| Crystal | Space group | Functional | Result |
|---|---|---|---|
| Pb2MgO5 | Cmcm | r²SCAN | heat of formation -1.43 eV atom⁻¹ |
| LaCrGeO5 | Pbam | r²SCAN+U | modulus of rigidity 79.4 GPa; Young's modulus 208 GPa; Poisson's ratio 0.31; D_calc 5.96 g/cc; bulk modulus under hydrostatic loading 180 GPa; A_U 0.36 |
| Cs2Li2TiS4 | P4_2/mcm | r²SCAN+rVV10 | band gap pressure coefficient -48.1 meV/GPa; calculated slope of E_g versus the natural logarithm of volume 1.13 eV; calculated logarithmic volume derivative of the minimum direct bandgap 0.51 eV; bulk modulus under hydrostatic loading 23.5 GPa |
| Sc2Ga2Al3 | C2/m | r²SCAN | volume-specific absorption cross-section σ_abs/V of a small sphere in H₂O (400–700 nm) 13 μm²/μm³; volume-specific absorption cross-section σ_abs/V of a small sphere in H₂O (700–1350 nm) 5.1 μm²/μm³ |
| LiInTeSe | I2_12_12_1 | r²SCAN+rVV10 | conduction-band density-of-states effective mass 0.25 mₑ; effective density of states for electrons at room temperature 3.1e+18 per cm³; ΔE to next CB 0.95 eV; m_h 0.85 mₑ; density-of-states mass m_d* for holes 2.6 mₑ; hole effective density of states (Nv) at room temperature 1e+20 per cm³ |
| LaZnIn2 | Cmcm | r²SCAN | heat of formation -0.55 eV atom⁻¹ |
| Mg3ZnV8O16 | C2 | r²SCAN+U shifted to the HSE06 gap | energy at which direct absorption first reaches 1 per micrometre 2.91 eV; calculated absorption edge offset above E_g 0.12 eV; energy at which direct absorption first reaches 10 per micrometre 2.96 eV; coefficient of direct absorption for 589 nm light 0.00 per μm; theoretical maximum power conversion efficiency of a 0.5 μm thick solar cell from direct absorption 5.0 % |
| Ti8PtAg3 | P4/mmm | r²SCAN | volume-specific absorption cross-section σ_abs/V of a small sphere in H₂O (400–700 nm) 14 μm²/μm³; volume-specific absorption cross-section σ_abs/V of a small sphere in H₂O (700–1350 nm) 3.9 μm²/μm³ |
| Ca3NiAu | C2/m | r²SCAN | calculated bandgap 0.00 eV |
| TlPbInCl6 | P312 | r²SCAN+rVV10 | energy offset between the first and second valence bands 0.64 eV |
| Li3NdHo2Te6 | C2/m | r²SCAN+rVV10 | heat of formation -1.52 eV atom⁻¹ |
| C15H13CdN3O5S | P-1 | r²SCAN+rVV10 | energy above the hull (EAH) 212 meV/atom; cohesive energy (E_coh) 5.03 eV atom⁻¹; D_calc 2.06 g/cc |